Simulation summary

[optB88-vdW//r2SCAN+rVV10] amorphous HfO2 with 6.7 OH per nm², reaction O-H* + BuCCH → O-(BuCCH·H)* (BuCCH = 1-hexyne), 1.19 nm² cell (remark: not checked against measurements; one patch of a glass that a learned potential made): adsorbed-product state energy with respect to the isolated reactants (with annealing of the surface) = -2.10 eV
[transition-state theory on r2SCAN+rVV10] hydrogenated amorphous SiCN with 21 atomic percent hydrogen (simulated as Si₄₆N₃₂C₂₆H₂₈), reaction Si-C + NH3 → Si-NH2 + H-C of one molecule with one Si-C bond, at one 1.92 Å bond picked for a low transition state, with the attacked Si bonded to 1 H, 1 N and 2 C, and the leaving C to 1 H and 3 Si at angles of 97°, 112° and 133° to the bond (remark: not checked against measurements; the glass is a bond-switching model; no tunnelling or back reaction): log₁₀ A (pre-exponential factor A in s⁻¹, with zero-point correction, 25 °C) = 13.2, log₁₀ A (pre-exponential factor A in s⁻¹, with zero-point correction, 400 °C) = 13.1, log₁₀ A (pre-exponential factor A in s⁻¹, with zero-point correction, 900 °C) = 13.0
[RPBE on rescaled r2SCAN geometries] cubic PtAl₂ (No. 225), O interstitial, most stable position, O coordination: 2 Al + 1 Pt, O precursor: H₂O, by-product: H₂ (remark: not checked against measurements; a lower, broken-up form of the interstitial isn't counted): E_sol (no ZPE) = 1.11 eV, energy of dissolution (r2SCAN ZPVE included) = 0.89 eV
[PBE0-D3(BJ)] gas-phase reaction AlHEt2 → AlHEt + Et (remark: not checked against measurements): BDE_298 = 302.2 kJ/mol, reaction entropy change at 298 K, 1 bar = 182 J/(mol K)
[HSE06-D3(BJ)//r2SCAN+rVV10] H/Si(001)-(2×1) with one P atom at the nearest like surface site not directly bonded to the active site, reaction H* + H* → H2(g) (recombinative desorption) at the two atoms of one dimer (Si-H and Si-H), no H bonded to P, surface unit cell of 2.36 nm² (remark: not checked against measurements): energy of reaction to the separated products = 2.18 eV, ΔE_rxn (adsorbed products, before desorption) = 2.10 eV, energy of desorption of the gaseous product = 0.08 eV
[r2SCAN] amorphous In-Ga-Zn-O (In:Ga:Zn = 1:1:2), O atom (bonded to 3 In and 1 Zn; to 2 In and 1 Zn without the defect; 3.18 Å from the defect) at an O vacancy holding one H (charge -1; as H on metal; the missing O was bonded to 1 In, 1 Ga and 2 Zn; nearest metals Zn at 1.9 Å, Zn at 1.9 Å, In at 2.5 Å, Ga at 2.9 Å and In at 3.4 Å) (remark: not checked against measurements; a learned potential made the glass; it may ionize in a larger cell; metals trap two of the electrons, and in HSE06 such forms are almost never as stable as charge +1; includes a lasting rearrangement of the glass; without the cell's charged background, about 0.2 eV higher per unit of positive charge; with the core hole its sign may differ): initial-state O 1s core-level binding energy shift relative to the O average in the defect-free film = -0.01 eV, O 1s BE shift (initial state only, same atom, defective minus pristine) = 0.39 eV
[transition-state theory on optB88-vdW//r2SCAN+rVV10] a-Si₃N₄ surface bearing 4.3 NH₂ groups and 4.3 NH groups per nm², reaction [C2H3O2]* + Ti(NMe2)4 → NMe2* + [C2H3O2]Ti(NMe2)3 (Ti(NMe2)4 = tetrakis(dimethylamido)titanium) at a full inhibitor layer of acetic acid (bound by AcOH + NH2* → C2H3O2* + NH3; 4.3 per nm²), 1.16 nm² supercell, gas pressure 10 Pa (remark: not checked against measurements; its edge-sharing tetrahedra may be unusually reactive; one patch of a glass that a learned potential made; the slab has a lower form; with estimated vibrations): log10[k(250 °C)/s⁻¹] for the adsorbed precursor state reacting = -18.9
[r2SCAN] the hcp Ru(0001) / fcc Rh(111) junction, listed from the bottom up, strained by up to 0.3%, each crystal's close-packed rows turned from the last one's by 22° (remark: an idealized interface): out-of-plane layer separation Δz across the Rh-on-Ru interface = 2.14 Å, minimum Ru-Rh distance between the bottom Ru layer and the top Rh layer = 2.61 Å
[r2SCAN] cubic TiC (No. 225), substitutional Cu on the Ti site: QTAIM atomic charge q(Cu) = 0.78 e, Cu magnetic moment = 0.0 μ_B, V_rel = -0.8 Å^3, shortest Cu-C interatomic distance = 2.18 Å
[ωB97X-D3(BJ)] gaseous YCl2I, name: dichloroiodoyttrium: net atomic charge of yttrium in the Hirshfeld scheme = 0.80 e, Hirshfeld partial charge on each chlorine atom = -0.29 e, net atomic charge of iodine in the Hirshfeld scheme = -0.23 e
[HSE06 ΔSCF on r2SCAN+rVV10 geometries] gaseous diethoxy(methyl)silane (SiHMe(OEt)2), C atom (bonded to 2 H, O and C; one of 2 alike), free molecule: C 1s core ionization energy (vacuum-level reference, calibrated using one measured peak) = 292.18 eV, C 1s CLS relative to C coordinated to 4 H in an isolated CH₄ molecule = 1.34 eV
[r2SCAN+rVV10//rev-vdW-DF2] MoOCl4 adsorbed on Mo(321) precovered with 10.8 O per nm², 1.11 nm² cell (remark: the same calculation in rev-vdW-DF2 missed its lab check on clean surfaces; the layer rearranges into a higher form than its reference, and a lower one may exist; it may split as it lands): adsorption energy E_ads (negative = bound) = -3.86 eV, change in adsorbate binding energy from the clean surface (positive = weakened, negative = strengthened) = 3.73 eV
[HISS] extra H atom at an interstitial site near the amorphous HfO₂/amorphous InGaZn₄O₇ interface, 6.4 Å from interface 2 in a-InGaZn₄O₇, bonded to 1 O for q = +1 and to 1 Ga for q = -1, EF at the VBM of a-InGaZn₄O₇, relative to H₂ molecules (remark: one site in one model; not checked against measurements): E_f (q = +1) = -3.46 eV, E_f (q = 0) = 2.69 eV, E_f (q = -1) = 4.81 eV
[harmonic transition-state theory on r2SCAN+rVV10//rev-vdW-DF2] reaction Co(Me-amd)* + H* → Co* + HMe-amd* on Si-terminated CoSi2(111), HMe-amd: N,N'-dimethylacetamidine, Me-amd: N,N'-dimethylacetamidinate (remark: the same calculation in rev-vdW-DF2 missed its lab check on barriers; only an estimate, as no saddle converged): log10(kf/s⁻¹) at 200 °C, per site at unit coverages = 1.2, log10(kf/s⁻¹) at 300 °C, per site at unit coverages = 3.2, log10(kf/s⁻¹) at 400 °C, per site at unit coverages = 4.7, log10 of the reverse reaction rate per site in s⁻¹ at unit coverages and 300 °C = 8.2
[detailed balance with unit sticking on r2SCAN+rVV10//rev-vdW-DF2] CH2C(OH)CHCO adsorbed on Pt(111) (remark: the same calculation in rev-vdW-DF2 missed its lab check on binding energies): log10(k_des/s⁻¹) at 200 °C = -15.8, log10(k_des/s⁻¹) at 300 °C = -9.7, log10(k_des/s⁻¹) at 400 °C = -5.4
[rev-vdW-DF2//r2SCAN+rVV10] pristine W(110), reaction MoOF4 → MoF4* + O* at a full inhibitor layer of aniline (bound by aniline → C6H6N* + ½ H2; 2.0 per nm²), less one molecule per cell,, 1.48 nm² surface unit cell (remark: not checked against measurements): ETS − E(separated reactants) = -4.16 eV, ΔETS = ETS(with inhibitor) − ETS(without inhibitor), best site on each surface = -0.57 eV, reaction energy with the products still adsorbed, referenced to the separated reactants = -4.72 eV